Simulation summary

Q: What does DFT (r2SCAN) give for Pt5Al3 [Pbam]?
A: The elastic constant (C11) is 339 GPa, the elastic constant (C12) is 146 GPa, the elastic constant (C13) is 185 GPa, the elastic constant (C22) is 311 GPa, the elastic constant (C23) is 183 GPa and the elastic constant (C33) is 315 GPa.

Task: estimate the DFT (r2SCAN) result for orthorhombic barium strontium silicide BaSrSi [No. 62].
Answer: field gradient Vzz (Ba) 5.34 ×10²¹ V/m², field gradient's asymmetry (Ba) 0.97, quadrupole coupling size (Ba) 30.5 MHz, highest NQR line (Ba) 17.5 MHz, field gradient Vzz (Sr) 3.21 ×10²¹ V/m² and field gradient's asymmetry (Sr) 0.05

Task: estimate the DFT (r2SCAN) result for monoclinic Ti-Pt-Zn compound Ti$_4$Pt$_2$Zn$_5$ [No. 10].
Answer: states at the Fermi level per eV per atom of its element (Ti 3d) 0.94, states at the Fermi level per eV per atom of its element (Pt 5d) 0.15 and states at the Fermi level per eV per atom of its element (Zn 3d) 0.011

Task: estimate the DFT (r2SCAN) result for BaZnIn [P63/mmc].
Answer: colour CIELAB (L*) 73, colour CIELAB (a*) 9, colour CIELAB (b*) 8 and colour CIELAB (C*) 12

Q: What does DFT (r2SCAN) give for Sr2ZrO4 [Pbam]?
A: The electrons per atom (filled shells, Zr 4d) is 1.8, the band centre from the valence band top (filled shells, Zr 4d) is -2.38 eV, the electrons per atom (filled shells, O 2p) is 5.2 and the band centre from the valence band top (filled shells, O 2p) is -1.38 eV.

Q: What does DFT (r2SCAN) give for orthorhombic Ti-Ta compound Ti$_3$Ta [No. 44]?
A: The electrons per atom (filled shells, Ti 3d) is 2.9, the band centre from the Fermi level (filled shells, Ti 3d) is -1.33 eV, the electrons per atom (filled shells, Ta 5d) is 4.2 and the band centre from the Fermi level (filled shells, Ta 5d) is -1.78 eV.

Q: What does DFT (r2SCAN) give for V3Mo6Cr2 [C2/m]?
A: The electrons per atom (filled shells, V 3d) is 3.9, the band centre from the Fermi level (filled shells, V 3d) is -1.62 eV, the electrons per atom (filled shells, Mo 4d) is 5.3, the band centre from the Fermi level (filled shells, Mo 4d) is -2.58 eV, the electrons per atom (filled shells, Cr 3d) is 5.0 and the band centre from the Fermi level (filled shells, Cr 3d) is -1.98 eV.

Task: estimate the r2SCAN+rVV10 result for monoclinic strontium tin selenide Sr$_2$SnSe$_4$ [No. 11].
Answer: mean Bader charge (Sr) 1.55 e, mean Bader charge (Sn) 1.24 e and mean Bader charge (Se) -1.08 e